CeH2I3 (space group P-1) | r2SCAN+rVV10 | total magnetic moment per atom 0.17 μ_B/atom
UNpSbN2 (space group I4mm) | r²SCAN | total magnetic moment per atom 0.00 μ_B/atom
Co₂Ni₃Ir (space group C2/m, monoclinic) | r²SCAN | total magnetic moment per atom 1.13 μ_B/atom
Mg₂MnCo₅B₂ (space group Pbam, orthorhombic) | r²SCAN | total magnetic moment per atom 0.00 μ_B/atom
ordered Sr₀.₆Ca₀.₄ (space group R-3m, rhombohedral) | r²SCAN | total magnetic moment per atom 0.00 μ_B/atom
CrGa (space group R-3m, rhombohedral) | r²SCAN | total magnetic moment per atom 0.04 μ_B/atom
Li₃Ce₃TiS₈ (space group R-3m, rhombohedral) | r²SCAN | total magnetic moment per atom 0.20 μ_B/atom
Ba₂Cu(AsO₄)₂ (space group P-1, triclinic) | r2SCAN+U | total magnetic moment per atom 0.00 μ_B/atom
Ba₂MnPuO₆ (space group Fm-3m, cubic) | r2SCAN+U | total magnetic moment per atom 0.00 μ_B/atom
YFeRuP₂ (space group I-4m2, tetragonal) | r²SCAN | total magnetic moment per atom 0.00 μ_B/atom
Ba3CePu2O9 (space group P-3m1) | r²SCAN | total magnetic moment per atom 0.00 μ_B/atom
NiRh2 (space group Immm) | r²SCAN | total magnetic moment per atom 0.56 μ_B/atom
Bi2CuTiO6 (space group P21/c) | r2SCAN+U | total magnetic moment per atom 0.00 μ_B/atom
NaLiU₂S₅ (space group I4/m, tetragonal) | r²SCAN | total magnetic moment per atom 0.00 μ_B/atom
MgAm₂VO₆ (space group C2/m, monoclinic) | r2SCAN+U | total magnetic moment per atom 1.30 μ_B/atom
ZrMnPd₆ (space group P4/mmm, tetragonal) | r²SCAN | total magnetic moment per atom 0.00 μ_B/atom